Calculated properties

## Zr3TaC4 in R-3m
r²SCAN results
rms Fermi velocity: 6.97 10⁵ m/s
plasma frequency along the a axis: 4.81 eV
Drude plasma frequency for E ∥ b: 4.81 eV
c-axis plasma energy ħω_p: 4.57 eV